The (3 3 1) surface of Pb1 Pd1 Ti1 in F4̄3m was studied in r²SCAN+rVV10 (remark: may be polar), where its surface energy equals 1.59 J/m2.